Simulation summary

Within DFT-r2SCAN, Fe_Sn in Mn2CoSn (F-43m) (25% Fe) (remark: doubtful: the run may have ended in a false, metastable or unconverged electronic or spin state) is found to have a D(E) averaged from about 0.4 eV below to about 0.4 eV above E_F of 0.433 states/eV per atom, a spin polarisation in the vicinity of the Fermi level of -23.87 %, a total magnetization of the cell of 39.9 μB and a largest atomic spin magnetic moment of 4.060 μB.
Within DFT-HSE06, Pd9AgSn2 (P4/mmm) is found to have a D(E) averaged from about 0.4 eV below to about 0.4 eV above E_F of 0.520 states/eV per atom.
HoCr6Ge6 (P6/mmm) was studied in DFT-HSE06, where its D(E) averaged from about 0.4 eV below to about 0.4 eV above E_F equals 0.479 states/eV per atom, its spin polarisation in the vicinity of the Fermi level equals -21.95 % and its largest atomic spin magnetic moment equals 3.515 μB.
Within mBEEF, W6P5N (P-62m) is found to have a D(E) averaged from about 0.4 eV below to about 0.4 eV above E_F of 0.439 states/eV per atom and a WN–WP mixing energy (P-6m2 endmembers as reference) of 116.9 meV per atom.
Within DFT-r2SCAN, Zr4Ti4Cu3Ag (Cm) is found to have a D(E) averaged from about 0.4 eV below to about 0.4 eV above E_F of 0.728 states/eV per atom and a ZrTiAg–ZrTiCu mixing energy (I4mm endmembers as reference) of 14.67 meV per atom.
Mg2Ni3Si (R-3m) was studied in vdW-DF3-opt2, where its D(E) averaged from about 0.4 eV below to about 0.4 eV above E_F equals 0.435 states/eV per atom.
NiPd3Ge4 (Cc) was studied in DFT-r2SCAN, where its D(E) averaged from about 0.4 eV below to about 0.4 eV above E_F equals 0.287 states/eV per atom and its NiGe–PdGe mixing energy (Pnma endmembers as reference) equals 25.50 meV per atom.
In8Sn3 (C2/m) was studied in DFT-PBEsol, where its D(E) averaged from about 0.4 eV below to about 0.4 eV above E_F equals 0.453 states/eV per atom.